1. underdense amorphous InGaZnO4 of density 4.75 g/cm³, O atom (bonded to 2 In and 2 Zn; 3.66 Å from the defect) at an O vacancy holding one H (charge -1; as H on metal; the missing O was bonded to 2 In and 1 Zn; nearest metals In at 1.4 Å, In at 2.4 Å, Zn at 2.6 Å, Ga at 3.1 Å and In at 3.7 Å): LAK on r²SCAN geometries (remark: such values missed their lab check; a learned potential made the glass; metals trap two of the electrons, and in HSE06 such forms are almost never as stable as charge +1) quadrupole coupling C_Q of ¹⁷O 2.24 MHz